Simulation summary

r2SCAN+rVV10 shifted to the HSE06 gap gives NaPuSnBr6 [P-31c] a threshold energy for direct absorption of 1 per micrometer of 3.07 eV, a computed energy difference ΔE (absorption onset minus band gap) of 0.29 eV, a threshold energy for direct absorption of 10 per micrometer of 4.72 eV, an absorption coefficient at 589 nm from direct transitions of 0.00 per μm and an ideal PCE at 0.5 μm absorber thickness (direct transitions only) of 2.8 %. r2SCAN shifted to the HSE06 gap gives MgGaAlO4 [P4_122] a threshold energy for direct absorption of 1 per micrometer of 6.19 eV, a computed energy difference ΔE (absorption onset minus band gap) of 0.31 eV, a threshold energy for direct absorption of 10 per micrometer of 6.60 eV, an absorption coefficient at 589 nm from direct transitions of 0.00 per μm and an ideal PCE at 0.5 μm absorber thickness (direct transitions only) of 0.0 %.